Calculated properties

WC predicts that Mg4SiGeO8 (F-43m) (remark: doubtful: it includes the strain energy of another functional's geometry) has an energy of formation of -2.64 eV/atom.
PBEsol predicts that Ag2HgGeS4 (I-4, no. 82) has an energy of formation of -0.25 eV/atom.
r²SCAN gives Cs3TaSe2Po2 (Fmm2, no. 42) an energy of formation of -1.08 eV/atom.
r2SCAN-L predicts that Sr2CoO2Cl2 (I4/mmm, no. 139) (remark: doubtful: it includes the strain energy of another functional's geometry) has an energy of formation of -2.33 eV/atom.